DFT results

We ran r2SCAN meta-GGA on ordered CaIn0.5Ga0.5 (Fm-3m) and found that its absorptive part of the interband relative permittivity at 0.5 eV is 6.8, its absorptive part of the interband relative permittivity at 0.75 eV is 9.2, its absorptive part of the interband relative permittivity at 1 eV is 13, its absorptive part of the interband relative permittivity at 1.25 eV is 19, its absorptive part of the interband relative permittivity at 1.5 eV is 18 and its absorptive part of the interband relative permittivity at 2 eV is 9.3.
When Ba2Mg6PdGa (R-3m) is calculated with r2SCAN meta-GGA, the absorptive part of the interband relative permittivity at 3 eV is 7.9 and the absorptive part of the interband relative permittivity at 5 eV is 2.6.
We ran r2SCAN meta-GGA on LaIn6Sn (Cmmm) and found that its absorptive part of the interband relative permittivity at 0.5 eV is 169, its absorptive part of the interband relative permittivity at 0.75 eV is 78, its absorptive part of the interband relative permittivity at 1 eV is 62, its absorptive part of the interband relative permittivity at 1.25 eV is 49, its absorptive part of the interband relative permittivity at 1.5 eV is 33 and its absorptive part of the interband relative permittivity at 2 eV is 18.
When Mg7Au2Ga (P3m1) is calculated with r2SCAN meta-GGA, the absorptive part of the interband relative permittivity at 3 eV is 9.8 and the absorptive part of the interband relative permittivity at 5 eV is 2.6.
When SrLaPt2 (P4/mmm) is calculated with r2SCAN meta-GGA, the absorptive part of the interband relative permittivity at 0.5 eV is 19, the absorptive part of the interband relative permittivity at 0.75 eV is 14, the absorptive part of the interband relative permittivity at 1 eV is 9.5, the absorptive part of the interband relative permittivity at 1.25 eV is 10, the absorptive part of the interband relative permittivity at 1.5 eV is 13 and the absorptive part of the interband relative permittivity at 2 eV is 18.
We ran r2SCAN meta-GGA on Hf5ZnSb3 (P63/mcm) and found that its absorptive part of the interband relative permittivity at 3 eV is 12 and its absorptive part of the interband relative permittivity at 5 eV is 12.
We ran r2SCAN meta-GGA on Ta2Nb5Pd2 (P-1) and found that its absorptive part of the interband relative permittivity at 3 eV is 18 and its absorptive part of the interband relative permittivity at 5 eV is 13.
When CaIrZn (C2/m) is calculated with r2SCAN meta-GGA, the absorptive part of the interband relative permittivity at 0.5 eV is 27, the absorptive part of the interband relative permittivity at 0.75 eV is 28, the absorptive part of the interband relative permittivity at 1 eV is 25, the absorptive part of the interband relative permittivity at 1.25 eV is 22, the absorptive part of the interband relative permittivity at 1.5 eV is 20 and the absorptive part of the interband relative permittivity at 2 eV is 21.
We ran r2SCAN meta-GGA on CaRu2Sb3 (Cmcm) and found that its absorptive part of the interband relative permittivity at 3 eV is 13 and its absorptive part of the interband relative permittivity at 5 eV is 11.
When Ca2Pd3Ge (R-3m) is calculated with r2SCAN meta-GGA, the absorptive part of the interband relative permittivity at 3 eV is 7.0 and the absorptive part of the interband relative permittivity at 5 eV is 6.0.
When MgCoSi2 (Cmcm) is calculated with r2SCAN meta-GGA, the absorptive part of the interband relative permittivity at 0.5 eV is 20, the absorptive part of the interband relative permittivity at 0.75 eV is 12, the absorptive part of the interband relative permittivity at 1 eV is 13, the absorptive part of the interband relative permittivity at 1.25 eV is 10, the absorptive part of the interband relative permittivity at 1.5 eV is 11 and the absorptive part of the interband relative permittivity at 2 eV is 18.
We ran r2SCAN meta-GGA on LuRhSn (P-62m) and found that its absorptive part of the interband relative permittivity at 3 eV is 15 and its absorptive part of the interband relative permittivity at 5 eV is 9.6.
We ran r2SCAN meta-GGA on La2YAg2 (P21/m) and found that its absorptive part of the interband relative permittivity at 0.5 eV is 81, its absorptive part of the interband relative permittivity at 0.75 eV is 59, its absorptive part of the interband relative permittivity at 1 eV is 41, its absorptive part of the interband relative permittivity at 1.25 eV is 34, its absorptive part of the interband relative permittivity at 1.5 eV is 27 and its absorptive part of the interband relative permittivity at 2 eV is 18.
We ran r2SCAN meta-GGA on ordered Hf0.75Ti0.25 (Imm2) and found that its absorptive part of the interband relative permittivity at 0.5 eV is 18, its absorptive part of the interband relative permittivity at 0.75 eV is 42, its absorptive part of the interband relative permittivity at 1 eV is 39, its absorptive part of the interband relative permittivity at 1.25 eV is 30, its absorptive part of the interband relative permittivity at 1.5 eV is 28 and its absorptive part of the interband relative permittivity at 2 eV is 28.
We ran r2SCAN meta-GGA on Hf2TaAg (P4/mmm) and found that its absorptive part of the interband relative permittivity at 3 eV is 9.6 and its absorptive part of the interband relative permittivity at 5 eV is 7.5.
We ran r2SCAN meta-GGA on Ca2YGa6 (P6/mmm) and found that its absorptive part of the interband relative permittivity at 0.5 eV is 35, its absorptive part of the interband relative permittivity at 0.75 eV is 18, its absorptive part of the interband relative permittivity at 1 eV is 15, its absorptive part of the interband relative permittivity at 1.25 eV is 18, its absorptive part of the interband relative permittivity at 1.5 eV is 22 and its absorptive part of the interband relative permittivity at 2 eV is 20.
We ran r2SCAN meta-GGA on Cu8Zn2Si (C2/m) and found that its absorptive part of the interband relative permittivity at 0.5 eV is 93, its absorptive part of the interband relative permittivity at 0.75 eV is 59, its absorptive part of the interband relative permittivity at 1 eV is 30, its absorptive part of the interband relative permittivity at 1.25 eV is 14, its absorptive part of the interband relative permittivity at 1.5 eV is 7.5 and its absorptive part of the interband relative permittivity at 2 eV is 5.1.
We ran r2SCAN meta-GGA on NiIn2 (Fm-3m) and found that its absorptive part of the interband relative permittivity at 3 eV is 12 and its absorptive part of the interband relative permittivity at 5 eV is 5.9.
When BaPuO2 (R-3m) is calculated with r2SCAN+U, the absorptive part of the interband relative permittivity at 0.5 eV is 26, the absorptive part of the interband relative permittivity at 0.75 eV is 18, the absorptive part of the interband relative permittivity at 1 eV is 13, the absorptive part of the interband relative permittivity at 1.25 eV is 9.9, the absorptive part of the interband relative permittivity at 1.5 eV is 8.9 and the absorptive part of the interband relative permittivity at 2 eV is 4.2.
We ran r2SCAN meta-GGA on MnRuBe4 (F-43m) and found that its absorptive part of the interband relative permittivity at 3 eV is 20 and its absorptive part of the interband relative permittivity at 5 eV is 5.4.
When Mg2Pt3Si2 (R3m) is calculated with r2SCAN meta-GGA, the absorptive part of the interband relative permittivity at 3 eV is 7.8 and the absorptive part of the interband relative permittivity at 5 eV is 7.0.
When YPu3O8 (R-3m) is calculated with r2SCAN+U, the absorptive part of the interband relative permittivity at 0.5 eV is 0.15, the absorptive part of the interband relative permittivity at 0.75 eV is 2.1, the absorptive part of the interband relative permittivity at 1 eV is 3.7, the absorptive part of the interband relative permittivity at 1.25 eV is 3.0, the absorptive part of the interband relative permittivity at 1.5 eV is 2.4 and the absorptive part of the interband relative permittivity at 2 eV is 1.7.
When Ag2GaSn (P4/mmm) is calculated with r2SCAN meta-GGA, the absorptive part of the interband relative permittivity at 3 eV is 7.9 and the absorptive part of the interband relative permittivity at 5 eV is 3.9.
When V5W4Ru (P4/mmm) is calculated with r2SCAN meta-GGA, the absorptive part of the interband relative permittivity at 0.5 eV is 68, the absorptive part of the interband relative permittivity at 0.75 eV is 49, the absorptive part of the interband relative permittivity at 1 eV is 43, the absorptive part of the interband relative permittivity at 1.25 eV is 38, the absorptive part of the interband relative permittivity at 1.5 eV is 33 and the absorptive part of the interband relative permittivity at 2 eV is 26.